Simulation summary

## La2AgIn3 (No. 156)
r2SCAN results
solar-weighted absorptance of an optically thick sample: 44 %
daylight transmittance of a 10 nm film: 18 %
width of the energy range where the principal components of Re ε differ in sign: 0.00 eV
⟨ε_2^inter⟩ (800–2500 nm): 29

## Y2Ru3Sn5 (No. 72)
r2SCAN results
solar-weighted absorptance of an optically thick sample: 52 %
daylight transmittance of a 10 nm film: 25 %
width of the energy range where the principal components of Re ε differ in sign: 0.00 eV
⟨ε_2^inter⟩ (800–2500 nm): 24

## Ca2IrC2 (P-3m1)
r2SCAN results
solar-weighted absorptance of an optically thick sample: 60 %
daylight transmittance of a 10 nm film: 52 %
width of the energy range where the principal components of Re ε differ in sign: 0.00 eV
⟨ε_2^inter⟩ (800–2500 nm): 8.6

## Ca2AuAs2 (C2/m)
r2SCAN results
solar-weighted absorptance of an optically thick sample: 60 %
daylight transmittance of a 10 nm film: 32 %
width of the energy range where the principal components of Re ε differ in sign: 0.00 eV
⟨ε_2^inter⟩ (800–2500 nm): 5.3